First-principles data

- Zr₂Te (P6₃/mmc): LDA V/N 22.9 A^3/atom